According to r2SCAN meta-GGA, a (100)-oriented surface of Co21Ge2B6 in Fm-3m, No. 225 has a surface formation energy of 2.3 J/m2.
At the r2SCAN meta-GGA level, a (10-1)-oriented surface of Ga3BN4 in Cm, No. 8 shows a surface formation energy of 1.6 J/m2.
According to r²SCAN+rVV10, a (001)-oriented surface of ZnSiBi2 in I-42d, No. 122 has a surface formation energy of 0.6 J/m2.
At the r2SCAN meta-GGA level, the (100) surface of MgGa5O8 in F-43m (remark: perhaps lowered by a distortion) shows a surface formation energy of 0.4 J/m2.
According to r2SCAN meta-GGA, a (131)-oriented surface of Y3GaS2 in C2/m, No. 12 has a surface formation energy of 0.8 J/m2.
At the r2SCAN meta-GGA level, the (310) surface of AgTe3 in Im-3m (remark: perhaps lowered by a distortion) shows a surface formation energy of 0.2 J/m2.
At the r2SCAN meta-GGA level, the (116) surface of BeGeAs2 in I-42d shows a surface formation energy of 1.0 J/m2.
At the r2SCAN meta-GGA level, a (105)-oriented surface of ThAgSn2 in I4/mmm, No. 139 shows a surface formation energy of 1.0 J/m2.
According to r²SCAN+rVV10, a (1-10)-oriented surface of RbSbBrF3 in P-1, No. 2 has a surface formation energy of 0.2 J/m2.
At the r2SCAN meta-GGA level, the (010) surface of CaAsP2 in P-1 shows a surface formation energy of 0.5 J/m2.
At the r2SCAN meta-GGA level, a (100)-oriented surface of Lu2MoO6 in C2/c, No. 15 shows a surface formation energy of 1.0 J/m2.
According to r²SCAN+rVV10, a (010)-oriented surface of Sr5Sn2P6 in Pbam, No. 55 has a surface formation energy of 0.8 J/m2.
According to r2SCAN meta-GGA, a (21-32)-oriented surface of Zr5Sn3N in P63/mcm, No. 193 has a surface formation energy of 1.6 J/m2.
According to r²SCAN+rVV10, the (121) surface of Ga4SnSb2Te in I-4 has a surface formation energy of 0.7 J/m2.
At the r²SCAN+rVV10 level, a (211)-oriented surface of ordered InAs0.25P0.75 in I-42m, No. 121 shows a surface formation energy of 0.9 J/m2.
At the r2SCAN meta-GGA level, a (121)-oriented surface of GdCrO3 in Pnma, No. 62 shows a surface formation energy of 1.6 J/m2.
At the r2SCAN meta-GGA level, a (001)-oriented surface of Ga2SiO5 in I41/amd, No. 141 (remark: may be polar) shows a surface formation energy of 3.5 J/m2.
According to r2SCAN meta-GGA, the (010) surface of CdBeSe2 in Pna21 has a surface formation energy of 0.4 J/m2.
According to r2SCAN meta-GGA, a (11-1)-oriented surface of GeSi2O6 in C2/c, No. 15 has a surface formation energy of 0.7 J/m2.
According to r2SCAN meta-GGA, a (001)-oriented surface of PbFCl-type LaSeF in P4/nmm, No. 129 has a surface formation energy of 0.5 J/m2.
According to r2SCAN meta-GGA, a (01-12)-oriented surface of Li2Ga7 in R3m, No. 160 (remark: may be polar) has a surface formation energy of 0.9 J/m2.
According to r2SCAN meta-GGA, the (10-14) surface of La2ZnFeO6 in R-3 has a surface formation energy of 0.8 J/m2.
According to r2SCAN meta-GGA, a (221)-oriented surface of La3GdO in Pm-3m, No. 221 has a surface formation energy of 0.9 J/m2.
According to r2SCAN meta-GGA, a (101)-oriented surface of La3RhSn in Pnma, No. 62 has a surface formation energy of 0.8 J/m2.
According to r2SCAN meta-GGA, a (010)-oriented surface of YIn3N4 in Cm, No. 8 has a surface formation energy of 1.4 J/m2.
At the r2SCAN meta-GGA level, the (110) surface of Ga2SnTe in I-42d shows a surface formation energy of 0.5 J/m2.
At the r2SCAN meta-GGA level, a (10-10)-oriented surface of Cu2Zn in P-3m1, No. 164 shows a surface formation energy of 1.4 J/m2.
According to r2SCAN meta-GGA, the (001) surface of Li2Tl2GeTe4 in Ibam has a surface formation energy of 0.2 J/m2.
According to r2SCAN meta-GGA, a (11-20)-oriented surface of CsMnH3 in P63/mmc, No. 194 has a surface formation energy of 0.3 J/m2.
At the r2SCAN meta-GGA level, a (211)-oriented surface of CaCu2O4 in I41/a, No. 88 (remark: may be polar) shows a surface formation energy of 1.4 J/m2.
At the r2SCAN meta-GGA level, a (30-2)-oriented surface of HfZrO in P21/c, No. 14 shows a surface formation energy of 2.0 J/m2.
According to r2SCAN meta-GGA, a (100)-oriented surface of ZnSiP2 in P-4m2, No. 115 (remark: may be polar) has a surface formation energy of 1.0 J/m2.